OFR2 run on A15 V3Ge (Pm-3n, No. 223), neutral Ge vacancy, supercell size: 32 atoms finished: density of states within about 0.4 eV of the Fermi level = 1.300 states/eV per atom
HSE12 run on Sr-Mg-Al compound SrMg6Al2 (P4/mmm, No. 123) finished: density of states within about 0.4 eV of the Fermi level = 0.299 states/eV per atom
r2SCAN+rVV10 run on D03 Fe3Ge, Mo substitutional on Fe (next to 4 Fe and 4 Ge), 1 of 24 replaced finished: density of states within about 0.4 eV of the Fermi level = 0.757 states/eV per atom, spin polarisation near the Fermi level = -44.10 %, net spin moment of the cell = 54.23 μB, largest spin moment on one atom = 2.779 μB
HISS run on Hf2Se3Te (P3m1, No. 156), Sb substitutional on Te (site 1 of 2), 1 of 8 replaced finished: density of states within about 0.4 eV of the Fermi level = 0.071 states/eV per atom
MS-PBEl run on Au-Cu-In compound Au9CuIn2 (P4/mmm, No. 123) finished: density of states within about 0.4 eV of the Fermi level = 0.324 states/eV per atom
rVV10 run on NbW2S3Se3 (P3m1, No. 156) finished: density of states within about 0.4 eV of the Fermi level = 0.274 states/eV per atom
HSE12s run on Co-Ni-Sn compound CoNi2Sn4 (R-3m, No. 166) finished: density of states within about 0.4 eV of the Fermi level = 0.392 states/eV per atom
N12 run on Ba4Ni4SiGe7 (Cm) finished: density of states within about 0.4 eV of the Fermi level = 0.614 states/eV per atom
rev-vdW-DF2 run on titanium tin platinum selenide TiSn2PtSe8 (P1, No. 1), neutral Sn vacancy (site 2 of 2), supercell size: 24 atoms finished: density of states within about 0.4 eV of the Fermi level = 0.293 states/eV per atom
optPBE-vdW run on zirconium titanium nitride Zr2Ti3N5 (Immm, No. 71), neutral B interstitial, supercell size: 50 atoms finished: density of states within about 0.4 eV of the Fermi level = 0.405 states/eV per atom
r2SCAN meta-GGA run on Y-In-Al compound Y12In3Al (P4/mmm, No. 123), neutral In vacancy (site 1 of 2), supercell size: 32 atoms finished: density of states within about 0.4 eV of the Fermi level = 1.319 states/eV per atom
HSE06 hybrid DFT run on La-Cu-Ga compound La2Cu2Ga (C2/m, No. 12) finished: density of states within about 0.4 eV of the Fermi level = 0.685 states/eV per atom
HLE17 run on titanium cobalt germanide Ti4Co7Ge6 (Im-3m, No. 229) finished: density of states within about 0.4 eV of the Fermi level = 0.869 states/eV per atom
DFT-LDA run on Au5Ag (P-6m2), Zn substituting for Ag, 1 in 4 finished: density of states within about 0.4 eV of the Fermi level = 0.288 states/eV per atom
DFT (PBEsol) run on Pd-Au-Al compound PdAu3Al (C2/m, No. 12), neutral Pd-on-Au antisite (next to 4 Al, 8 Au and 1 Pd), supercell size: 30 atoms finished: density of states within about 0.4 eV of the Fermi level = 0.312 states/eV per atom
HSE06 hybrid DFT run on lithium strontium iron oxide LiSr4Fe3O12 (Im-3m, No. 229), neutral O vacancy (next to 1 Fe), supercell size: 40 atoms finished: density of states within about 0.4 eV of the Fermi level = 0.114 states/eV per atom, spin polarisation near the Fermi level = 17.48 %, largest spin moment on one atom = 3.117 μB
DFT (PBEsol) run on Rh5Ge7 (I4mm) finished: density of states within about 0.4 eV of the Fermi level = 0.413 states/eV per atom
r2SCAN+D3(BJ) run on TaMo3Se6Te2 (Cm, No. 8) finished: density of states within about 0.4 eV of the Fermi level = 0.362 states/eV per atom
OFR2 run on lithium iridium oxide Li4IrO5 (I4/m, No. 87), F substitutional on O (next to 1 Ir and 5 Li), F doping level: 20% (remark: doubtful: the average over energy may be far from the value at the Fermi level itself, and can even change the other way) finished: density of states within about 0.4 eV of the Fermi level = 0.472 states/eV per atom
rev-vdW-DF2 run on Pt4SSe3Te4 (Pm, No. 6), neutral Pt-on-Te antisite (site 3 of 4), supercell size: 24 atoms finished: density of states within about 0.4 eV of the Fermi level = 0.323 states/eV per atom
r2SCAN+SOC run on Zr6VTe2 (P-62m) finished: density of states within about 0.4 eV of the Fermi level = 0.830 states/eV per atom
GAM run on Ir-Co-Ga compound Ir2CoGa4 (R-3m, No. 166), Ru substitutional on Ir, 1 of 8 replaced finished: density of states within about 0.4 eV of the Fermi level = 0.597 states/eV per atom
mBEEF run on strontium niobium titanium oxide Sr3NbTi2O9 (Cmmm, No. 65), neutral O vacancy (site 4 of 4), supercell size: 30 atoms finished: density of states within about 0.4 eV of the Fermi level = 0.275 states/eV per atom
BLYP run on SrAu2AgZn2 (P-3m1), neutral Au-on-Ag antisite, 36-atom cell (remark: doubtful) finished: density of states within about 0.4 eV of the Fermi level = 0.397 states/eV per atom